Fm-3m MgO(100) on Im-3m Fe(100) by r²SCAN+rVV10 (remark: this method missed its lab check) -> film k-value (static, out-of-plane) 9.77
rhombohedral Ga$_2$O$_3$(0001)/fcc Pd(111) by r²SCAN+rVV10 (remark: this method missed its lab check) -> film k-value (static, out-of-plane) 17.8
P63/mmc BN(0001) on Fm-3m CoSi2(111) by r²SCAN+rVV10 (remark: this method missed its lab check) -> film k-value (static, out-of-plane) 3.25
P3221 SiO2(10-10) on Im-3m W(110) by r²SCAN+rVV10 (remark: this method missed its lab check) -> film k-value (static, out-of-plane) 4.59
orthorhombic LaScO$_3$(001)/face-centered cubic Ag(110) by r²SCAN+rVV10 (remark: this method missed its lab check) -> film k-value (static, out-of-plane) 29.9
hexagonal BeO(10$\bar{1}$0)/fcc Pd(100) by r²SCAN+rVV10 (remark: this method missed its lab check) -> film k-value (static, out-of-plane) 6.71
cubic SrF$_2$(110)/β-Mo$_2$N(001) by r²SCAN+rVV10 (remark: this method missed its lab check) -> film k-value (static, out-of-plane) 6.41
orthorhombic YF$_3$(010)/cubic TaN(100) by r²SCAN+rVV10 (remark: this method missed its lab check) -> film k-value (static, out-of-plane) 8.96